At the HSE06 level, a vacancy of Zn in wurtzite ZnO (space group P63mc) (charge +1, spin 3/2, about C3v symmetry, nucleus: Zn with 4 O at 1.96 to 1.98 Å, 4.84 Å from the atom with the most spin, mean of 6 alike) (remark: the isotropic part lacks core polarization) shows a principal ⁶⁷Zn hyperfine value (smallest in size) of -0.34 MHz, a principal ⁶⁷Zn hyperfine value (middle in size) of -0.59 MHz and a principal ⁶⁷Zn hyperfine value (largest in size) of -0.66 MHz.

At the HSE06 level, the Va_Ga-W_In associate in monoclinic ZnGaInO₄ (space group P2/m) (Ga and Zn ordered in rows, charge +1, spin 1/2, on the In site with 6 O at a mean 2.19 Å, about C1 symmetry, nucleus: Zn with 4 O at 1.95 to 2.00 Å, 1.96 Å from the atom with the most spin) (remark: not fully relaxed; the isotropic part lacks core polarization) shows a principal ⁶⁷Zn hyperfine value (smallest in size) of -14.7 MHz, a principal ⁶⁷Zn hyperfine value (middle in size) of -18.2 MHz and a principal ⁶⁷Zn hyperfine value (largest in size) of -22.5 MHz.